Compound, Symmetry, Method, Remark, Alloy formation enthalpy from the F4̄3m parent compounds TaIrCu₄ and TaIrNi₄ [meV atom⁻¹]
TaIrCuNi₃, R3m, WC, doubtful: it includes the strain energy of another functional's geometry, 11.06